First-principles data

w-AlN:In with In at 8.33% of cation sites, located in every other (0001) cation plane, stress-free, Al44In4N48 cell | DFT (r2SCAN) (remark: the same calculation in r2SCAN+rVV10 missed its lab check) | squared thickness-mode coupling factor k_t² 5.7 %
clean Cu(111), N atom (in C4H13AlN; bonded to 3 C and Al) of reacted AlH3(NEtMe2) (split into C4H13AlN (on Cu) and H (on Cu)), coverage 1.14 per nm² | RPBE ΔSCF on r²SCAN+rVV10 geometries (remark: not checked against measurements; other products may be lower; the hole is probably overscreened in this small cell) | core-level N 1s binding-energy shift (relative to N bonded to 3 C and Al in gaseous AlH3(NEtMe2), after adding the adsorbate-free surface's work function) -0.42 eV
methylated amorphous SiO2 (a model of SiOCH), with 2.8 Si-CH3 and 1.4 OH per nm², inhibitor layer of 1,3-diisopropylimidazol-2-ylidene (bound by IiPr + H* → C9H17N2*), 1.45 nm² cell | ωB97M-V//r²SCAN+rVV10 (remark: r2SCAN+rVV10 missed its lab check on layers' densities and losses; one more molecule would fit; one patch of a glass that a learned potential made; the slab may have a lower form) | saturation coverage θ_sat (filled until no sites remain or further molecules gain over 0.5 eV less than the first) 0.7 molecules per nm²
gaseous SiF3(NHtBu)⁻, doublet, anion of: (tert-butylamino)trifluorosilane | ωB97X-D3(BJ) (remark: the ion is at best metastable) | maximum F-Si-N angle 110 deg